Calculated properties

Task: estimate the GGA-PBE result for LaSiGeTaO8 in I-4m2 (remark: doubtful: it includes the strain energy of another functional's geometry).
Answer: energy of mixing from LaSi2TaO8 and LaGe2TaO8 in the I-4m2 structure -5.961 meV/atom